Computed values

According to r²SCAN, for the best-conducting or the mean polarisation, ordered TiSb0.5P0.5 [P63/mmc] (remark: above a zero of ε1 at 0.32 eV that is too damped to count) has a lowest plasmon excitation energy (polarization-averaged or polarized along the best-conducting direction) of 18.82 eV.
According to HSE06, with r²SCAN's spin-orbit correction, Ag5BiO4 [P21/c] (wavelength: 248, thickness: 2000, diameter: 50, bias: 3, gap: HSE06, bands: semilocal) has a theoretical photodiode band gap of 2.49 eV.
According to r²SCAN+rVV10, the (012) face of TlFeBr3 [Pnma] has a γ_surf of 0.3 J/m^2.
At the r²SCAN level, ZnAlAsSe [R3m] shows a volume per atom of 23 Å³ per atom.
At the an optimally tuned hybrid with spin-orbit coupling level, MgBe2Se3 [Cc] shows a theoretical electronic band gap of 4.2 eV.
At the r²SCAN+rVV10 level, K5ThF9 [Cmc21] shows a magnetization M of 0.0 μB per atom.
At the r²SCAN level, TbOsB2 [Pnma] (remark: 4f moments left out) shows a magnetization M of 0.0 μB per atom.
At the r²SCANh, of the electrons alone, at long wavelengths level, BiInO3 [Pna21] shows a birefringence Δn of 0.093 and a refractive index of 2.260.
At the HSE06 level, Mg2Hg2OF6 [Fd-3m] shows a highest zone-centre vibrational wavenumber from HSE06, excluding the LO shift of 511 cm-1, a Raman scattering efficiency of the strongest peak above 50 cm⁻¹ (HSE06) of 79.0 10⁻⁹ per cm and steradian, a total Raman scattering efficiency above 50 cm⁻¹ (HSE06, LO modes excluded) of 153.8 10⁻⁹ per cm and steradian, a HSE06 area fraction of the strongest peak in the Raman spectrum of 51 % and a frequency of the highest-intensity Raman-active mode at the HSE06 level of 230 cm-1.
According to r²SCAN+rVV10, Ce6GaS12 [R-3] has a theoretical density of 4.62 g/cc, an energy above the convex hull of competing phases of 80 meV atom⁻¹, a cohesive energy of 5.46 eV atom⁻¹ and a Fermi-level density of states of 1.48 per eV per atom.
According to perturbation theory (r²SCAN), ScInS3 [I41/amd] (temperature: 600, bands: hse06, carriers: electrons, doping: 19) has an ε_∞ (AMSET input) of 6.3.
At the r²SCAN level, the (331) face of Li3Pb [Fm-3m] (remark: perhaps lowered by a distortion) shows a γ_surf of 0.6 J/m^2.
At the r²SCAN level, Y3GaSe2 [C2/m] shows a volume per atom of 25 Å³ per atom.
At the r²SCAN+rVV10 with the gap of HSE06, with independent particles level, Pb3TiO5 [P21] shows a highest principal refractive index n_max (λ → ∞) of 2.31 and an effective single-oscillator energy of 6.7 eV.
At the r²SCAN+rVV10 level, AgMg2AlS4 [I-42m] shows a heat of formation of -1.3 eV atom⁻¹.
At the Meep, on PBEsol level, La3Ni2Ge2 [Immm] (gap: HSE06, wavelength: 365, period: 100, width: 30, height: 150) shows an extinction ratio of the wire grid at 365 nm of 24.4 dB and a wire-grid transmission for the passed polarisation at 365 nm of 65 %.